r2SCAN+rVV10 gives the LaMg3(111)/iridium(111) interface a separation work of 4.04 J m⁻², a smallest cross-interface atomic separation of 2.61 Å and a contact potential of -1.77 eV.